{"compound": "ruthenium aluminide", "space_group": "Pm3̄m, cubic", "system": "step along [011] on the Al-terminated (100) surface, unreconstructed, one layer high, from the vicinal (3 -1 1) surface with terraces 6.3 Å wide, third lowest-energy edge termination in PBEsol at midway chemical potentials, whose least coordinated atom is Al with 7 neighbours, with 1 fewer Al atom per period than the crystal and its terraces would have", "method": "RPBE on rescaled PBEsol geometries", "remark": "such dipoles came out smaller than the few measured ones", "step dipole per period along the edge (positive values lower the work function) [D]": -0.821}
{"compound": "NiSi2", "system": "B step (close-packed, with a triangular microfacet) on the (111) surface, fluorite structure, unreconstructed, terrace ending in a whole Si-Ni-Si layer, one layer high, from the vicinal (221) surface with terraces 11.0 Å wide, second lowest-energy edge termination in PBEsol at midway chemical potentials, whose least coordinated atom is Ni with 4 neighbours, with 1 fewer Si atom per period than the crystal and its terraces would have", "method": "RPBE on rescaled PBEsol geometries", "remark": "rough, as it depends on the slab's thickness; such dipoles came out smaller than the few measured ones", "step dipole per period along the edge (positive values lower the work function) [D]": -0.057}